Computed values

Q: What does LAK ΔSCF on r²SCAN geometries give for a Ga atom (with a share of the trapped electrons; neighbours O at 1.89, 1.94 and 2.00 Å; nearest metal Ga at 2.41 Å; 2.54 Å from the defect) at interstitial H (charge -1; as a hydroxyl; nearest metals Zn at 2.5 Å, Ga at 2.5 Å, Ga at 2.6 Å, Ga at 2.6 Å and Ga at 2.8 Å) in gallium zinc oxide (amorphous, 5 Ga per 1 Zn) (remark: not checked against measurements; a learned potential made the glass; metals trap two of the electrons; without the cell's charged background, about 0.2 eV higher per unit of positive charge)?
A: The Ga 2p core-level binding energy shift relative to the Ga average in the defect-free film is -0.01 eV.

Q: What does r²SCAN+rVV10//rev-vdW-DF2 give for the surface dissociation step AlH3F* + * → AlH3* + F* on Al/Ru-terminated RuAl(110) (remark: the same calculation in rev-vdW-DF2 missed its lab check; the slab's lower magnetic state isn't used; the top lies below the separated reactants or products)?
A: The activation barrier relative to the adsorbed reactant is 0.39 eV.

Task: estimate the LC-ωPBE-D3(BJ)/SMD//B3LYP-D4 result for Si–Si bond scission by OH⁻ in water for the silicon model cluster Si(OH)3–SiH(SiH3)2 (3 added explicit waters, c(etchant) = 1 mol/L, along the associative path) (remark: this method missed its lab check).
Answer: reactant-complex free energy at 25 °C, referenced to the free reactants -10.3 kJ/mol, first transition-state free energy with respect to infinitely separated reactants (silicon–oxygen bond formation and hydrogen transfer, 25 °C) 42.5 kJ/mol, G(first intermediate, adduct) − G(separated reactants) at 25 °C 16.4 kJ/mol, relative Gibbs energy ΔG of INT2 (bond cleaved, incoming group bound to the central atom, 25 °C, separated reactants as zero) -18.6 kJ/mol, ΔG(TS3, H transfer) vs. separated reactants at 25 °C -11.3 kJ/mol and Gibbs free energy of the product complex relative to the separated reactants at 25 °C -94.7 kJ/mol

Q: What does B3LYP-D4/C-PCM give for the first transition state in the aqueous cleavage of the Si-N bond of Si(OSiH3)2(NH2)-NHSiH3 (a cluster model of silicon oxynitride) by two HF (3 further explicit waters, etchant at 1 mol/L, its parts already together, associative path; at this point: Si-F forms and H transfer)?
A: The Si–N distance to the leaving group is 1.695 Å, the absolute value of the imaginary frequency is 135 cm^-1, the length of the partially formed Si-F bond is 2.238 Å and the angle θ between the incipient bond and the bond to the leaving group (LG) is 81 deg.

Task: estimate the r²SCAN on HSE06 geometries result for a nearest-neighbor Fe_Ga–Li_Ga pair in wurtzite GaN in P63mc (charge -2, spin 5/2, about Cs symmetry, nucleus: Ga with 4 N at 1.93 to 1.96 Å, 3.18 Å from the atom with the most spin, mean of 2 alike) (remark: the isotropic part lacks core polarization; in a test radical the isotropic part was over 25% off the all-electron value).
Answer: ⁶⁹Ga isotropic hyperfine coupling 7.70 MHz and ⁶⁹Ga anisotropic hyperfine parameter b (A∥ = a + 2b) 0.82 MHz

Task: estimate the RPBE at r²SCAN's lattice result for a nearest-neighbor C_Si–V_Si pair in zincblende Si0.5Ge0.5 (ordered alloy host, Cs-symmetric defect with charge -1) (remark: the ground state's spin is unsure; the cell may be too small).
Answer: average distance between the defect C and its 4 neighbouring Ge atoms in a supercell of 64 lattice sites sampled at a single k-point 2.102 Å

Q: What does r2SCAN give for Zr diffusion via vacancies in AlIr in Pm-3m (occupying the Al lattice site, associated with a missing Al atom) (remark: this method missed its lab check; the ideal crystal is unstable in this method)?
A: The activation energy for diffusion with a frozen-in vacancy concentration is 3.02 eV.

Q: What does LAK on r²SCAN geometries give for an O atom (bonded to 4 Zn; 3.16 Å from the defect) at an O vacancy (charge 0; the missing O was bonded to 1 Ga and 3 Zn; nearest metals Zn at 1.5 Å, Zn at 1.6 Å, Zn at 1.6 Å, Ga at 2.6 Å and Zn at 3.2 Å) in gallium zinc oxide (amorphous, 1 Ga per 5 Zn) (remark: such values missed their lab check; a learned potential made the glass)?
A: The ¹⁷O NMR quadrupolar coupling parameter C_Q is -2.00 MHz.